{"formula": "SiO2 on 4H-SiC(0001) and (000-1)", "case": "Si dangling bond (backed by three C) with Sb in place of the Si (charge 0; 0.3 Å into the 4H-SiC from the interface at the Si face (0001) of 4H-SiC; nearest its centre are Sb at 0.0 Å, C at 2.1 Å and C at 2.2 Å) in a stack", "xc": "PBEsol on HSE06 geometries", "remark": "atoms' shifts narrowly missed their lab check; one small model of the interface", "defect-induced initial-state C 1s core-level shift for one atom 2.1 Å from the defect center [eV]": 0.07, "change in C 1s binding energy on introducing the defect (initial-state model, 2-atom average at 2.2 Å from the defect centre) [eV]": 0.08, "change in O 1s binding energy on introducing the defect (initial-state model, 3-atom average at 3.0 Å from the defect centre) [eV]": 0.10, "change in Si 2p binding energy on introducing the defect (initial-state model, 4-atom average at 3.1 Å from the defect centre) [eV]": -0.04, "defect-induced initial-state O 1s core-level shift for one atom 3.3 Å from the defect center [eV]": 0.04, "change in Si 2p binding energy on introducing the defect (initial-state model, 2-atom average at 3.3 Å from the defect centre) [eV]": -0.08}